{"formula": "AuCu3-type Ga₃Lu", "case": "+1.5% uniaxial strain parallel to [111]", "xc": "PBE", "remark": "without LO-TO splitting", "maximum zone-center phonon frequency (no LO-TO splitting) [cm-1]": 175}